r²SCAN predicts that an In atom (neighbours O at 2.03, 2.12, 2.12, 2.25, 2.35 and 2.52 Å; nearest metal In at 3.09 Å) in amorphous InGaZnO_x (In/Ga/Zn molar ratio 5/1/6) (quenched structure 7, no defects) (remark: not checked against measurements; a learned potential made the glass) has an initial-state In 1s binding-energy shift (relative to its element's mean in the defect-free film) of 0.15 eV.

r²SCAN gives an In atom (neighbours O at 2.07, 2.14, 2.19 and 2.24 Å; H at 1.89 Å; nearest metal Zn at 2.99 Å; 1.89 Å from the defect) at an O vacancy holding two H (charge +2; as one H on metal and a hydroxyl; the missing O was bonded to 4 In; nearest metals In at 2.2 Å, In at 2.2 Å, In at 2.5 Å, Zn at 3.0 Å and In at 3.1 Å) in amorphous InGaZnO_x (In/Ga/Zn molar ratio 2/1/3) (remark: not checked against measurements; a learned potential made the glass; includes a lasting rearrangement of the glass; without the cell's charged background, about 0.2 eV higher per unit of positive charge; with the core hole its sign may differ) an initial-state In 1s binding-energy shift (relative to its element's mean in the defect-free film) of 0.39 eV and an initial-state In 1s binding-energy shift (relative to the same atom without the defect) of 0.34 eV.

r²SCAN predicts that an In atom (bonded to 5 O and 1 H; to 6 O without the defect; 2.30 Å from the defect) at an O vacancy holding one H (charge +1; as H on metal; the missing O was bonded to 4 In; nearest metals In at 2.0 Å, In at 2.2 Å, In at 2.3 Å, In at 2.6 Å and In at 3.6 Å) in amorphous In-Ga oxide (In:Ga = 2:1) (remark: not checked against measurements; a learned potential made the glass; without the cell's charged background, about 0.2 eV higher per unit of positive charge; with the core hole its sign may differ) has an initial-state In 1s binding-energy shift (relative to its element's mean in the defect-free film) of 0.20 eV and an initial-state In 1s binding-energy shift (relative to the same atom without the defect) of 0.42 eV.

r²SCAN predicts that an In atom (bonded to 6 O; 3.05 Å from the defect) at interstitial H (charge -1; as a hydroxyl; nearest metals In at 2.7 Å, In at 2.8 Å, In at 2.8 Å, In at 3.0 Å and In at 3.0 Å) in amorphous InGaZnO_x (In/Ga/Zn molar ratio 10/1/1) (remark: not checked against measurements; a learned potential made the glass; metals trap two of the electrons, and in HSE06 such forms are almost never as stable as charge +1; includes a lasting rearrangement of the glass; without the cell's charged background, about 0.2 eV higher per unit of positive charge; with the core hole its sign may differ) has an initial-state In 1s binding-energy shift (relative to its element's mean in the defect-free film) of -0.01 eV and an initial-state In 1s binding-energy shift (relative to the same atom without the defect) of 0.08 eV.